GaAs(110) passivated with one OH group on every outermost Ga and one H atom on every outermost As, band of the bend of OH bonded to Ga (6 modes per cell), cell area 1.4 nm² by rev-vdW-DF2 => intensity-weighted average harmonic wavenumber 845 cm⁻¹